r2SCAN run on ZrPSe [P4/nmm] finished: B_0 = 41 GPa
r2SCAN run on Be2ZrHfB2 [Pmmm] finished: B_0 = 174 GPa